Calculated properties

With OFR2, we obtain for barium bismuth oxide (BaBiO₃) in P1̄, no. 2 (remark: doubtful: it includes the strain energy of another functional's geometry) an energy of formation of -1.93 eV per atom. Calculations on Ta2NbCN2 in P3m1 with optB88-vdW (remark: doubtful: it includes the strain energy of another functional's geometry) yield an energy of formation of -1.17 eV per atom. With DFT (r2SCAN), we obtain for Co₂ZrP₂ in I4/mmm, no. 139 (remark: doubtful: it includes the strain energy of another functional's geometry) an energy of formation of -0.93 eV per atom. Calculations on CoCu₂Br₄ in I4̄2m, no. 121 with r2SCAN+rVV10 yield an energy of formation of -0.63 eV per atom. Calculations on TiMo2Si6 in C222 with DFT (LDA) (remark: doubtful: it includes the strain energy of another functional's geometry) yield an energy of formation of -0.59 eV per atom. With rev-vdW-DF2, we obtain for barium diazide (BaN₆) in P2₁/m, no. 11 (remark: doubtful: it includes the strain energy of another functional's geometry) an energy of formation of -0.23 eV per atom. Experimentally, it has a formation enthalpy of -22.3 kJ/mol (monoclinic, 298 K). Calculations on Sc₅PS₄ in Immm, no. 71 with DFT (r2SCAN) yield an energy of formation of -2.09 eV per atom. Calculations on a sheet of Sc2Se3 in R-3m (1 layer) with SevenNet-0+D3(BJ) (machine-learned potential) yield an energy of formation of -1.67 eV per atom. Calculations on Al₆Mo₂Ti₇Sc in C2, no. 5 with DFT-PBEsol yield an energy of formation of -0.36 eV per atom. With DFT-PBEsol, we obtain for Cu4Mg2SiGeSe8 in Amm2 an energy of formation of -0.49 eV per atom. With SOGGA, we obtain for NiAs-type SnIr an energy of formation of -0.23 eV per atom. With DFT (r2SCAN), we obtain for MoTi₃ in Fm3̄m, no. 225 (remark: doubtful) an energy of formation of -0.02 eV per atom. Calculations on Ni₂CuCo₃Mn₂ in Fmmm, no. 69 with DFT-PBEsol yield an energy of formation of 0.06 eV per atom. Calculations on Cu₆Pt₇NiCo₂ in P1, no. 1 with DFT-PBEsol yield an energy of formation of -0.03 eV per atom. Calculations on Ca3Sn in P63/m with DFT-PBEsol yield an energy of formation of -0.50 eV per atom. With DFT-PBEsol, we obtain for GaCo₂Fe₃ in C2/m, no. 12 an energy of formation of -0.08 eV per atom. Calculations on BaIrNiAs2 in I-4m2 with DFT (r2SCAN) yield an energy of formation of -0.71 eV per atom. Calculations on AgAuZr₆ in I4/mmm, no. 139 with hybrid DFT (HSE06) (remark: doubtful: it includes the strain energy of another functional's geometry) yield an energy of formation of -0.18 eV per atom. Calculations on AlZnY in P6̄2m, no. 189 with DFT (r2SCAN) yield an energy of formation of -0.52 eV per atom. With DFT-PBEsol, we obtain for Cs2Na4CuAgO4 in Cmmm (remark: doubtful: it relaxed to a cell whose proportions differ from the given one's by over 8%) an energy of formation of -1.06 eV per atom. With DFT (LDA), we obtain for Al₂Cu₃Pt₂ in R3m, no. 160 (remark: doubtful: it includes the strain energy of another functional's geometry) an energy of formation of -0.20 eV per atom. With PET-OMat-S (machine-learned potential), we obtain for CuNi₈Co₄ in C2/m, no. 12 an energy of formation of 0.02 eV per atom. With DFT (LDA), we obtain for NaCs₂As in P6₃/mmc, no. 194 (remark: doubtful: it includes the strain energy of another functional's geometry) an energy of formation of -0.37 eV per atom. Calculations on Al₄IrCo₃ in Pmmm, no. 47 with optB86b-vdW (remark: doubtful: it includes the strain energy of another functional's geometry) yield an energy of formation of -0.69 eV per atom. With r2SCAN+SOC, we obtain for Zn₂Pt₃V in P4/mmm, no. 123 an energy of formation of -0.59 eV per atom. Calculations on cubic Laves phase Ir₂La with MACE-MPA-0 (machine-learned potential) yield an energy of formation of -0.72 eV per atom. With DFT (r2SCAN), we obtain for Ta2NbC3 in P-3m1 an energy of formation of -0.72 eV per atom. With DFT (LDA), we obtain for PdNiLa₄N₄ in Cmmm, no. 65 (remark: doubtful: it includes the strain energy of another functional's geometry) an energy of formation of -1.35 eV per atom. With MACE-MPA-0 (machine-learned potential), we obtain for GaCo₅BC in Imm2, no. 44 an energy of formation of -0.13 eV per atom. With hybrid DFT (HSE06), we obtain for Bi₂La₂O₄TeSe in Pm, no. 6 an energy of formation of -2.05 eV per atom. With PET-MAD-S 1.6 (machine-learned potential), we obtain for Sc₆As₅Se in C2/m, no. 12 an energy of formation of -1.68 eV per atom. Calculations on MnCu₂AgSe₄ in I4̄2m, no. 121 with optB88-vdW (remark: doubtful: it includes the strain energy of another functional's geometry) yield an energy of formation of -0.18 eV per atom.